First-principles data

| compound | symmetry | method | computed smallest valence-to-conduction band separation at the same k-point [eV] | computed Eg (with SOC) [eV] |
|---|---|---|---|---|
| ZrTe2O8 | #3 | DFT-HSE06 | 4.36 | 4.37 |
| Cs2PbTe2 | #2 | DFT-HSE06 | 2.07 | 1.60 |
| Li4Sr4Sb3As | #194 | DFT-HSE06 | 1.50 | 1.31 |
| La2BiInO7 | #91 | DFT-HSE06 | 1.84 | 1.88 |